## monoclinic InGaZnO4 (space group P2/m), (Li(Zn) + N(O)) complex, Ga and Zn ordered in rows, charge +3, C1 symmetry, local vibrational mode: the 3rd highest of 3 found about its light atoms, mainly a stretch of O-Li
r²SCAN results
remark: further local modes may be missing; may lie within the host's longitudinal optical band
fractional contribution of the defect's lithium atom to the kinetic energy of the mode: 0.51
fraction of the mode's kinetic energy on one O atom 1.76 Å from the defect Li atom: 0.24
mode KE fraction on one nearby O: 0.10
fraction of the mode's kinetic energy on one O atom 1.40 Å from the defect N atom: 0.02

## decomposition of adsorbed CH3NCH2CH to adsorbed CH3N and adsorbed CH2CH on Ni/Si-terminated NiSi(111)
harmonic transition-state theory on r²SCAN+rVV10//rev-vdW-DF2 results
remark: the same calculation in rev-vdW-DF2 missed its lab check on barriers
log10 k_f(200 °C) in s⁻¹: -1.6
log10 k_f(300 °C) in s⁻¹: 1.0
log10 k_f(400 °C) in s⁻¹: 2.8
common logarithm of the rate constant of the back reaction in s⁻¹ per site, at 300 °C and unit coverages: -5.6

## bare Ru(0001) vs. a-HfO2 (6.7 OH/nm²), initial uptake of (cyclopentadienyl)tris(dimethylamido)hafnium after the inhibitor iodoethane (100 Pa; a layer with a one-molecule gap in each cell wherever it stays), gas-phase precursor at a pressure of 10 Pa
transition-state theory on optB88-vdW//r²SCAN+rVV10 (no better than guessing on published processes) results
remark: r2SCAN+rVV10 missed its lab check on sticking probabilities; first steps on ideal surfaces, not a film's selectivity; one patch of a glass that a learned potential made; this approach missed its lab check on selectivity; uptake on Ru(0001) may be too high
log10 of the uptake selectivity for Ru(0001) over HfO2 (ratio of rates) at 150 °C: 0.0
log10 of the uptake selectivity for Ru(0001) over HfO2 (ratio of rates) at 250 °C: -0.8

## a free-standing (11-20) film of 5 cation layers cut from wurtzite (P63mc) GaN, bare
one-shot HSE06 on r²SCAN+rVV10 orbitals and geometries results
remark: not checked against measurements; the k-mesh can miss a band edge
ionisation energy (mean of both faces): 6.63 eV
mean electron affinity of the two faces: 3.71 eV
calculated band gap (counting any surface states): 2.93 eV

## SiI3N(CH3)2 adsorbed on Si-terminated Mo5Si3(110)
RPBE//rev-vdW-DF2 results
remark: the same calculation in rev-vdW-DF2 missed its lab check
adsorption energy ΔE_ads (exothermic negative): 0.28 eV
formation energy against CH4(g), NH3(g), SiH4(g), HI(g) and H2(g): 0.50 eV

## gas-phase reaction Se(CF3)Cl → SeCl + CF3
PBE0-D3(BJ) results
BDE at 298 K: 234.9 kJ/mol
entropy of reaction, ΔS_rxn (T = 298 K, P = 1 bar): 161 J/(mol K)

## β-Si3N4 (space group P63/m), C on N's site next to P on Si's site, charge -1, spin 1/2, on the N site with 3 Si at a mean 1.74 Å, about Cs symmetry, nucleus: N with 2 Si at 1.68 to 1.71 Å and 1 P at 1.82 Å, 1.82 Å from the atom with the most spin, mean of 2 alike
PBEsol on HSE06 geometries results
remark: this charge is never the stable one
¹⁴N isotropic hyperfine coupling constant: 87.0 MHz
axial part b of the ¹⁴N hyperfine interaction (A∥ = a_iso + 2b): 5.27 MHz
C_Q(¹⁴N): -2.38 MHz
N↑ − N↓ in the atom's Voronoi cell: 0.145 electrons

## In-substituted wurtzite AlN (16.7% cation-site substitution), (0001)-oriented film at +2% biaxial strain, single Al40In8N48 special quasirandom structure
r²SCAN+rVV10 results
volume/cation: 22.84 Å³
c-to-a ratio: 1.557
⟨u⟩: 0.3864
mean in-plane stress (tensile positive): 8.1 GPa

## gaseous ZrCl2(OtBu)⁻, singlet, anion of: (tert-butoxo)dichlorozirconium
PBE0-D3(BJ)//ωB97X-D3(BJ) results
E(triplet) − E(singlet): 0.09 eV

## surface reaction AlH(CH3)2Br_ads → AlH(CH3)Br_ads + CH3_ads on Al3Ta(110), Al termination
r²SCAN+rVV10//rev-vdW-DF2 results
remark: this method puts whole depositions too far uphill
surface reaction energy ΔE, each adsorbate in its own cell: -0.43 eV

## trigonal YOF, P(i) defect
DD-RSH-CAM results
remark: this charge state isn't settled
r_min(P–O), charge state q = +5: 1.51 angstrom
r_min(P–O), charge state q = +3: 1.58 angstrom
r_min(P–O), charge state q = +1: 1.66 angstrom
r_min(P–O), charge state q = -1: 1.68 angstrom
r_min(P–Y), charge state q = -3: 2.46 angstrom

## V_O near the Al2O3/GaN(0001) interface, 0.8 Å into the amorphous Al2O3 from interface 1, the Ga face, (0001), of GaN against Al2O3, total charge +2, reaction: H in the O vacancy + H on a nearby anion → the vacancy + H2
r²SCAN + transition-state theory with a kT/h prefactor results
remark: one path at one site in one model; not checked against measurements
base-10 logarithm of the zero-point-corrected forward rate in s⁻¹ at 125 °C: -4.8
base-10 logarithm of the zero-point-corrected forward rate in s⁻¹ at 400 °C: 2.7
log10 of the ZPE-corrected reverse rate constant in s⁻¹ at 125 °C: 7.6
log10 of the ZPE-corrected reverse rate constant in s⁻¹ at 400 °C: 10.0

## Cu adatom on Ru(0001)
RPBE results
remark: the same calculation in r2SCAN+rVV10 missed its lab check on metal adatoms
E_ad, free-atom reference (negative for exothermic adsorption): -2.788 eV

## cubic IrAl (space group Pm-3m), Fe substituting for Al at the (110) antiphase boundary, 1/2[1-11] translation, with the structure then moved off ideal parallel to the fault plane
PBEsol on r²SCAN geometries results
remark: not checked against measurements
E_seg at the site nearest the fault plane, negative for binding: 0.091 eV
minimum segregation energy among sites near the fault, negative if attractive: 0.005 eV

## rearranged F-containing amorphous SiO2 after replacement of 2.8 O/nm² with 2 F each, reaction O(surface) + F2(g) → 2 F(surface) + 1/2 O2(g), 1.45 nm² surface cell
HSE06//r²SCAN+rVV10 results
remark: not checked against measurements; one patch of a glass that a learned potential made
mean energy change of the reaction on going from zero to this coverage: -4.13 eV

## the reaction WCl6(g) + 5/2 Si2H6(g) → WSi2(s) + 3 SiCl2(g) + 15/2 H2(g)
ωB97M-V with measured sublimation enthalpies and rev-vdW-DF2's formation energy of the solid results
remark: this method missed its lab check
298 K reaction enthalpy: -2.68 eV